First-principles data

Crystal & System & Theory & Remark & Result \\
\hline
TiO2(001) (anatase, hydroxylated, terminal OH at 4.7 nm⁻²) & surface O atom (bonded to Ti, and to Ti of the adsorbate; 0.1 Å below the adsorbate-free surface's top heavy atom; one of 2 alike) beside the adsorbed product of the step (O)2Ti(OiPr)2* + H2O → (O)2Ti(OH)(OiPr)* + iPrOH (earlier: Ti(OiPr)4 binds at O-H and loses OiPr as iPrOH, then the grafted group loses OiPr as iPrOH to another O-H), surface concentration Γ = 0.78 nm⁻² & HSE06 ΔSCF on r2SCAN+rVV10 geometries & its lab check passed, but had no case like this; the real surface's full reconstruction is left out; the product may have lower forms & O 1s core ionization energy (relative to the vacuum level of the surface with no adsorbate, calibrated using one experimental peak) 535.86 eV; E_B(O 1s) − E_B(substrate O 1s) 0.11 eV \\
α-cristobalite SiO2(101) with 4.9 single silanols per nm² & surface O atom (bonded to Si, and to V of the adsorbate; 0.4 Å below the adsorbate-free surface's top heavy atom) beside the adsorbed product of the step O-VO(OiPr)2* + H2O → O-VO(OH)(OiPr)* + iPrOH (earlier: VO(OiPr)3 binds at O-H and loses OiPr as iPrOH), coverage 0.61 per nm² & r2SCAN ΔSCF on r2SCAN+rVV10 geometries & its lab check passed, but had no case like this; the product may have lower forms & O 1s core ionization energy (relative to the vacuum level of the surface with no adsorbate, calibrated using one experimental peak) 537.22 eV; E_B(O 1s) − E_B(substrate O 1s) -0.75 eV; O 1s initial-state shift vs. the substrate line 0.09 eV; core-hole screening contribution to the O 1s BE shift relative to the substrate signal -0.84 eV \\
hydroxylated m-HfO2(001) slab with 7.6 bridge-bonded OH per nm² of surface & surface O atom (bonded to H and 2 Hf, and to Hf of the adsorbate; 0.2 Å above the adsorbate-free surface's top heavy atom) beside intact adsorbed HfCp(NMe2)3, surface concentration Γ = 0.95 nm⁻² & PBEsol ΔSCF on r2SCAN+rVV10 geometries & its lab check passed, but had no case like this; partly dissociated, with a bond stretched by over 18%; at best metastable, as a reacted form is lower & O 1s core ionization energy (relative to the vacuum level of the surface with no adsorbate, calibrated using one experimental peak) 536.73 eV; E_B(O 1s) − E_B(substrate O 1s) 1.33 eV \\
hydroxylated m-ZrO2(-111) slab with 4.5 bridge-bonded OH per nm² of surface & surface O atom (bonded to 3 Zr, and to Ta of the adsorbate; 0.9 Å below the adsorbate-free surface's top heavy atom) beside the adsorbed product of the step O-H* + Ta(NtBu)(NEt2)3 → O-Ta(NtBu)(NEt2)2* + HNEt2, surface concentration Γ = 0.75 nm⁻² & HSE06 ΔSCF on r2SCAN+rVV10 geometries & its lab check passed, but had no case like this; the product may have lower forms & O 1s core ionization energy (relative to the vacuum level of the surface with no adsorbate, calibrated using one experimental peak) 534.65 eV; E_B(O 1s) − E_B(substrate O 1s) 0.02 eV \\
hydroxylated hexagonal La2O3(0001) (10.0 OH/nm²) & O atom (bonded to H and C; donating an H bond to O) of intact adsorbed acetic acid, surface concentration Γ = 0.83 nm⁻² & PBEsol ΔSCF on r2SCAN+rVV10 geometries & its lab check passed, but had no case like this; one of several forms of this termination; the surface is metastable, as it has a lower form; at best metastable, as a reacted form is lower; a bond of the surface opens; a little less sure, as it converged slowly & O 1s core ionization energy (relative to the vacuum level of the surface with no adsorbate, calibrated using one experimental peak) 535.63 eV \\
unfunctionalized (10-10) face of ZnO in the wurtzite structure & surface O atom (bonded to 3 Zn, and to Mo of the adsorbate; 0.1 Å above the adsorbate-free surface's top heavy atom) beside intact adsorbed MoO2Cl2, surface concentration Γ = 0.75 nm⁻² & HSE06 ΔSCF on r2SCAN+rVV10 geometries & its lab check passed, but had no case like this; partly dissociated, with a bond stretched by over 18%; at best metastable, as a reacted form is lower & O 1s core ionization energy (relative to the vacuum level of the surface with no adsorbate, calibrated using one experimental peak) 536.45 eV; E_B(O 1s) − E_B(substrate O 1s) 1.07 eV \\
amorphous Ta2O5 with 4.7 OH per nm² & surface O atom (bonded to 2 Ta, and to Al of the adsorbate; 1.7 Å below the adsorbate-free surface's top heavy atom) beside the adsorbed product of the step O-H* + AlMe2(OiPr) → O-AlMe(OiPr)* + CH4, coverage 0.79 per nm² & PBEsol ΔSCF on r2SCAN+rVV10 geometries & its lab check passed, but had no case like this; one small patch, and a learned potential made the glass; the surface is metastable, as it has a lower form; the product may have lower forms & O 1s core ionization energy (relative to the vacuum level of the surface with no adsorbate, calibrated using one experimental peak) 535.45 eV; E_B(O 1s) − E_B(substrate O 1s) 0.11 eV \\